Simulation summary

gaseous W(CH3)2Cl3 was studied in ωB97M-V//ωB97X-D3(BJ), where its ground-state spin multiplicity equals 2.
initially bare Ru(0001), after adsorbing 1.3 I per nm² (0.76 nm² cell) was studied in r²SCAN+rVV10 (remark: from a provisional projection), where its mean I-Ru ICOHP (added I bonded to 3 Ru, in an fcc hollow) equals -1.84 eV and its mean I-Ru bond order ICOBI (added I bonded to 3 Ru, in an fcc hollow) equals 0.33.
A Se-for-F substitution in rutile MgF2 [P42/mnm] was studied in DD-RSH-CAM (remark: this method missed its lab check on levels), where its zero phonon line (hole capture at charge -1) equals 9.27 eV, its relaxation energy (hole capture at charge -1) equals 2.02 eV, its mean phonon energy (hole capture at charge -1) equals 47 meV, its lower bound on the Huang Rhys factor (hole capture at charge -1) equals 42.7, its classical barrier to nonradiative capture (hole capture at charge -1) equals 6.53 eV and its emission peak if radiative (hole capture at charge -1) equals 7.26 eV.
Within HSE06, In_Hf near the a-HfO2/a-In3GaZn2O8 interface (2.1 Å from interface 2 in a-HfO2, coordinated by 7 O) (remark: one site in one model; involves a charge at which the stack's own anions bond to each other; this method missed its lab check; includes rebonding) is found to have a mass-weighted displacement ΔQ between the charge states (+1/-1) of 12.9 amu^½ Å.